First-principles data

M-phase (P21/c) HfO2 (010) film with 6 layers of metal ions and vacuum on both sides, with 1 HCl taken up on each face per 26 Å² cell; r²SCAN+rVV10 (remark: not checked against measurements); interlayer relaxation between cation layers 1 and 2 relative to the bulk (numbered from the surface, averaged over both faces): 0.0 %; interlayer relaxation between cation layers 2 and 3 relative to the bulk (numbered from the surface, averaged over both faces): 0.2 %; interlayer relaxation between cation layers 3 and 4 relative to the bulk (numbered from the surface, averaged over both faces): -0.2 %
carbon segregated at the Mo(110)∥TiN(001) coincidence interface, one solute atom per 0.84 nm², matched at 12:10 surface cells, rotated by 26.2°, TiN strained by -1.9% and -4.1%; r2SCAN meta-GGA (remark: this method missed its lab check; an idealized interface, with no sites tried inside the TiN; the fracture surfaces are metastable); Rice-Wang change in work of separation per solute atom, solute on the TiN fracture surface (negative if embrittling): 3.51 eV; change in interfacial work of separation ΔW_sep per area, solute on the TiN side after fracture: 0.67 J m-2
zincblende Si0.5Ge0.5, B interstitial defect, an ordered alloy, net spin 0 μB at charge +1 and 1 μB at charge 0, in a metastable form at charge 0; HISS (remark: one charge is never the lowest (negative U); this method missed its lab check); donor level (+1/0) above Ev: 0.77 eV; donor level (+1/0) below Ec: 0.58 eV
rutile MgF2 [P42/mnm], Ta on Mg's site, with the pure elements as reservoirs; rev-vdW-DF2 with HSE06 band edges (remark: an unsure finite-size correction; not checked against measurements); defect formation energy at mid-gap: 4.29 eV; preferred defect charge q with the electron chemical potential at mid-gap: 2 e